First-principles data

TiAg₄(1 0 0) surface (I4/m, no. 87), t_film = 12.8 Å by SevenNet-l3i5 (machine-learned potential) => γ_surf 1.27 J m-2
Sn5GeN8 (R-3m) by DFT (PBEsol) => empirical Vickers hardness estimate 15.40 GPa, polycrystalline longitudinal sound velocity 6.607 km/s, isotropic aggregate V_S 3.743 km/s, Debye characteristic temperature from elastic data 531.4 K